First-principles data

## NdCoB2 (space group Pmn21)
GGA-PBE results
atomic volume: 12.7 A^3/atom

## Pd2RuNiGe2 (space group P-6m2), at 2.5 GPa
GGA-PBEsol results
atomic volume: 13.5 A^3/atom